First-principles data

Within HSE06 hybrid DFT, the Mn_i defect in diamond cubic Si in Fd-3m, No. 227 (charge +2, spin 5/2, about Td symmetry, nucleus: Si with 4 Si at 2.35 to 2.36 Å, 4.54 Å from the atom with the most spin, mean of 12 alike) is found to have a spin density integrated over the atom's Voronoi cell of 0.006 electrons, a s-projected spin magnetization within the atom's PAW sphere of 0.001 electrons, a spin-up minus spin-down p occupation in the atom's PAW sphere of 0.001 electrons and a d-orbital spin population in the atom's PAW sphere of 0.001 electrons.